Computed values

Crystal & Case & Functional & Remark & Closest approach of the molecule's Ru to any surface H atom [Å] & Bader net charge of the adsorbate [e] \\
\hline
a-TiO2 slab with 4.1 surface OH per nm² & bis(cyclopentadienyl)ruthenium adsorbed, supercell area of 1.46 nm² & r2SCAN+rVV10 & one patch of a glass that a learned potential made & 2.48 & 0.09 \\